Simulation summary

The band of the rock of NH2 bonded to Si (4 modes per cell) at the reacting site after the step N-H* + HfCl4 → N-HfCl3* + HCl on NH2-functionalized (101) face of α-cristobalite SiO2 (4.9 groups/nm²) (1.6 nm² cell) was studied in rev-vdW-DF2 (remark: not checked against measurements; one of several forms of this termination; the product may have lower forms; less sure, as it couples to atoms that were held), where its I_IR per cell (E ⊥ surface) equals 5.0 km/mol.

Within PBEsol, the band of the Si-C stretch of CH3 bonded to Si (mixed with the motion of the slab's own bonds; 9 modes per cell) on CH3-functionalized Si(111) surface with one group bonded to each top-layer Si (1.2 nm² cell) (remark: not checked against measurements) is found to have an I_IR per cell (E ⊥ surface) of 21 km/mol.

The band of the symmetric C-H stretch of CH3 bonded to Si (2 modes per cell) at the reacting site after the step N-H* + SiMe2(NMe2)2 → N-SiMe2(NMe2)* + HNMe2 on β-Si3N4(0001) with 6.0 NH2 and 6.0 NH per nm² (1.5 nm² cell) was studied in PBEsol (remark: not checked against measurements; the product may have lower forms), where its I_IR per cell (E ⊥ surface) equals 4.9 km/mol.